Ta substituting for Al at the Σ5 (210)[001] symmetric tilt grain boundary in L12 Al3Sc, substituting on the most open Al site, one solute atom per 1.12 nm² by r2SCAN (remark: not checked against measurements) -> segregation energy relative to a substitutional site in bulk Al3Sc (negative = favorable segregation) -0.41 eV